Calculated properties

The reaction O-AsCl2* + H2O → O-AsCl(OH)* + HCl (co-reactant's ligand exchange; following O-H* + AsCl3 → O-AsCl2* + HCl; the grafted As is bonded to one O of the surface) on (101) surface of α-cristobalite SiO2 with 4.9 Q³ silanols per nm² (simulation cell of area 1.63 nm²) was studied in r2SCAN+rVV10 (remark: not checked against measurements), where its adsorption energy before reaction (negative if bound) equals -0.79 eV, its reaction energy (from the separated reactants to the separated products) equals 0.26 eV, its reaction energy (from the separated reactants to the separated products, at the best site found) equals 0.01 eV, its reaction energy (from the separated reactants to the adsorbed products, before desorption) equals -0.11 eV and its desorption energy of the gaseous product equals 0.38 eV.